DFT results

With GGA-PBEsol, we obtain for H-type La2Si2O7 (-1.5% uniaxial strain along [010]) a static dielectric constant ε0 of 14.8.